PBE+D3 gives trigonal LaZrTaO6 in #149 a net spin moment of 0.00 μB per atom.

GGA-PBE gives the (001) surface plane of orthorhombic Ba3Al2Si2 in #71 a WF of 1.78 eV.

r2SCAN+rVV10 predicts that the (001) surface plane of tetragonal KPtGe2As in #107 (alternate slab termination) has a surface energy of 0.76 J/m^2.

r²SCAN gives tetragonal GdCu2Sn2 in #129 a volume per atom of 20.4 Å³ per atom.

r²SCAN predicts that orthorhombic La3Au2Si2 in #71 has a density of 7.99 g/cm³, a cohesive energy (E_coh) of 4.85 eV atom⁻¹ and a DOS(EF) of 0.501 per eV per atom.

HSE06+D3 predicts that ScGaN2 in R3m has a volume per atom of 12.6 Å³ per atom.

r²SCAN predicts that Ta8Nb2Hg4C5 in R-3m (face: (1 0 13)) has a weighted surface energy of the Wulff shape of 0.65 J/m^2, a fraction of the Wulff shape covered by the predominant {hkl} family of 79 %, an ECS flatness of 7.33, a particle elongation (Gibbs–Wulff construction) of 1, a particle sphericity from the Wulff construction of 0.50 and an energy of formation of a 5 nm nanocrystal of -0.352 eV atom⁻¹.

r²SCAN gives trigonal Ru2RhP2 in #164 a volume per atom of 13.8 Å³ per atom.